First-principles data

## TlInSe₂ (P6₃/mmc), (0001) surface
r2SCAN+rVV10 results
valence band maximum below the vacuum level: 4.26 eV

## ZnGa₂SiP₄ (I4̄2m)
HSE06 hybrid DFT results
E_f: -0.45 eV atom⁻¹

## NiRu₄Al₅ (P4/m)
r2SCAN meta-GGA results
magnetic moment per atom: 0.00 Bohr magnetons per atom

## MgInAlS₄ (P4₁22), (001) surface
r2SCAN+rVV10 results
remark: may be polar
surface energy per unit area: 0.87 J/m^2

## LiTiV₂F₁₅ (R3c), spin-restricted
r2SCAN+U+rVV10 results
volume per atom: 12.3 Å3/atom

## Fe₄B₆O₁₃ (I4̄2m)
r2SCAN+U+rVV10 results
volumetric mass density: 3.88 g/cm³
formation energy with respect to competing phases: -20 meV atom⁻¹

## palmierite-type Pb₃V₂O₈
r2SCAN meta-GGA results
magnetic moment per atom: 0.00 Bohr magnetons per atom

## Mg5In2 (Ibam)
r2SCAN+rVV10 results
magnetic moment per atom: 0.00 Bohr magnetons per atom

## Ti₂₁WMo₆N₃₀ (P3̄1m)
r2SCAN meta-GGA results
calculated band gap: 0.00 eV

## P₂O₅ (Fdd2), (100) surface
r2SCAN meta-GGA results
surface energy per unit area: 0.87 J/m^2

## AcSBr (P2₁/c)
r2SCAN+rVV10 results
magnetic moment per atom: 0.00 Bohr magnetons per atom

## Ni₂SnAs (Pbcm)
r2SCAN+rVV10 results
magnetic moment per atom: 0.00 Bohr magnetons per atom

## Tl₂HfO₃ (P2₁)
r2SCAN+rVV10 results
calculated lowest direct bandgap: 2.53 eV

## NaSrPd₄Si₄ (P4/mmm)
revTPSS results
volume per atom: 17.4 Å3/atom

## Mg₂HfO₄ (R3̄m)
r2SCAN+rVV10 results
volumetric mass density: 6.27 g/cm³
formation energy with respect to competing phases: 169 meV atom⁻¹
cohesive energy (E_coh): 6.34 eV atom⁻¹

## Lu₃TaO₇ (P1)
r2SCAN meta-GGA results
E_f: -3.66 eV atom⁻¹